DFT results

HSE gives a neutral Mg vacancy in MgZr2Pt2 in P4/mbm (30-atom cell, from the pure elements) (remark: doubtful: it includes the strain energy of another functional's geometry) an energy of formation of 2.27 eV.

r²SCAN gives a neutral vacant Pd site (site 3 of 4) in Mn2Pd9Al in P4/mmm (48-atom cell, from the pure elements) an energy of formation of 1.58 eV.

AM05 gives a neutral Nb-on-W antisite in NbW2Mo5 in I4/mmm (32-atom cell, from the pure elements) (remark: doubtful: it includes the strain energy of another functional's geometry) an energy of formation of -0.35 eV.

r²SCAN gives the neutral Ba self-interstitial in BaCu3S3 in R-3 (28-atom cell, from the pure elements) an energy of formation of -3.41 eV.